DFT results

* SrHfTe6, freestanding sheet, under an in-plane biaxial strain of +1%: PBEsol (remark: doubtful) work function φ 5.14 eV